DFT results

Formula  System  Theory  Remark  Ta 4f7/2 core-level binding energy relative to EF (calibrated against one experimental peak) [eV]
structurally distorted (100)-oriented cubic TaN with a bare surface  surface Ta atom (bonded to 5 N, and to Br of the adsorbate; 0.5 Å below the adsorbate-free surface's top heavy atom) beside reacted HBr (split into Br (on Ta) and H (on Ta)), coverage 0.65 per nm²  PBEsol ΔSCF on r²SCAN+rVV10 geometries  its lab check passed, but had no case like this; the thin slab distorts; the surface is metastable, as it has a lower form; the slab is probably too thin, so it may be 0.4 eV off; its calibration, in a metal, may not carry over; other products may be lower  23.80